β-Ga₂O₃ (C2/m, No. 12), P_Ga, tetrahedral Ga site, charge +2, no free-carrier scattering, 1e20 defects/cm³, 300 K, relaxation-time approximation by r2SCAN + T-matrix and Boltzmann transport (remark: this method missed its lab check on dopants that give free carriers; the defect's scattering is probably a little low) -> frequency below which phonons carry 50% of the heat 2.1 THz, phonon mean free path at 50% cumulative thermal conductivity 92 nm
amorphous In-Zn oxide (In:Zn = 1:2), O atom (bonded to 2 In and 1 Zn; 3.82 Å from the defect) at interstitial H (charge -1; as H on metal; nearest metals In at 1.9 Å, In at 1.9 Å, In at 3.1 Å, Zn at 3.1 Å and Zn at 3.2 Å) by r2SCAN (remark: such values missed their lab check; a learned potential made the glass; usually not the lowest form at this charge; the sign means little, as η is near 1) -> ¹⁷O C_Q -4.77 MHz, quadrupolar asymmetry parameter ηQ 0.92